{"compound": "SrFe2O5", "space_group": "C2/c", "method": "r2SCAN+U", "density [g/cc]": 4.66, "formation energy with respect to competing phases [meV/atom]": 139}
{"compound": "Nb3Rh2As2", "space_group": "P-3", "method": "r2SCAN+rVV10", "remark": "the magnetic order is undecided", "magnetic moment [μB per atom]": 0.01}
{"compound": "Fe2VO5", "space_group": "P2_1/c", "method": "r2SCAN+U", "largest altermagnetic band splitting [eV]": 0.14, "average altermagnetic spin splitting [eV]": 0.022, "E(lowest non-altermagnetic order) − E(lowest altermagnetic order) [meV per magnetic atom]": 15.5}
{"compound": "Ru2VO6", "space_group": "P21", "method": "r2SCAN+U", "largest local moment [Bohr magnetons]": 0.90, "saturation magnetic polarisation Js [T]": 0.00}